Calculated properties

| Formula | Symmetry | Case | Theory | Remark | E_vac − EF [eV] | experimental value |
|---|---|---|---|---|---|---|
| Zn4Ag4Ba | No. 87 | (101) facet, 8.1-Å-thick slab | r2SCAN | - | 3.54 | - |
| GaMgSrGe2 | No. 119 | (100) facet, 8.6-Å-thick slab | PBEsol | - | 3.54 | - |
| Y2La2Ge2O | No. 139 | (100) facet, 6.8-Å-thick slab | HISS | - | 3.24 | - |
| CaC6 | No. 166 | (10-10) facet, 5.0-Å-thick slab | HSEsol | - | 3.53 | - |
| La4CuZn | P4/mmm | (110) surface, 10.5 Å film | HSE12 | - | 2.74 | - |
| ZnAgY4 | No. 123 | (110) facet, 12.5-Å-thick slab | PBEsol | - | 3.13 | - |
| SnPd | No. 194 | (11-20) facet, 6.1-Å-thick slab | r2SCAN+SOC | - | 4.52 | - |
| CoCu5Sn6 | R-3 | (11-20) surface, 7.0 Å film | PBEsol | - | 4.26 | - |
| AlZnCuCa | No. 160 | (11-20) facet, 8.5-Å-thick slab | HSE06 | - | 3.97 | - |
| Cr | Pm-3n | (111) surface, 5.5 Å film | HSE06 | - | 3.68 | Cr (phase not stated): work function = 4.5 eV (clean surface in vacuum) |
| AuCuIn | I4/mmm | (001) surface, 6.8 Å film | PBEsol | - | 4.32 | - |
| NiIrSrSb2 | - | (100) film, ≈11-Å-thick layer with the outermost Ir substituted by Rh, indices in the ordered crystal's lattice basis | r2SCAN | - | 3.95 | - |
| Zn2MgO3 | No. 164 | (11-20) facet, 4.5-Å-thick slab | OFR2 | doubtful | 4.53 | - |
| Al2Co3W | No. 123 | (110) facet, 3.9-Å-thick slab | HSE06 | doubtful | 4.62 | - |
| AlPt2Y3Mg3 | No. 189 | (10-10) facet, 12.9-Å-thick slab | PBEsol | - | 3.28 | - |
| NbO | Pm-3m | (110) surface, 9.9 Å film | r2SCAN | - | 3.06 | - |
| Zr2ZnAl | I4/mmm | (100) surface, 6.4 Å film | LDA | - | 3.44 | - |
| YAg2In | - | (110) film, about 10 Å thick | HSE06 | - | 3.80 | - |
| MgHfSb | P4/nmm | (001) surface, 7.3 Å film | HSE06 | - | 3.91 | - |
| Nb3Ti3Zr | No. 11 | (100) facet, 13.3-Å-thick slab | PBEsol | - | 3.65 | - |
| AlCuNb | No. 107 | (110) facet, 12.2-Å-thick slab | r2SCAN+SOC | - | 4.22 | - |
| α-Nb2C | No. 62 | (010) facet, 7.7-Å-thick slab | HSE06 | - | 3.14 | - |
| Au6GeBi2 | P-3m1 | (10-10) surface, 10.1 Å film | HSE06 | - | 4.59 | - |
| Al2Co3Ti5 | No. 123 | (110) facet, 6.1-Å-thick slab | PBEsol | - | 4.19 | - |